Cu4AlGa3Se2Te6 in P1 | sX-LDA (remark: doubtful: it includes the strain energy of another functional's geometry) | E_mix (ref. Cu2Ga2SeTe3 and Cu2Al2SeTe3, both Cm): 1.021 meV per atom
ordered CuAl0.75Ga0.25Se0.5Te1.5 in P1 | N12 (remark: doubtful: it includes the strain energy of another functional's geometry) | E_mix (ref. Cu2Ga2SeTe3 and Cu2Al2SeTe3, both Cm): -1.419 meV per atom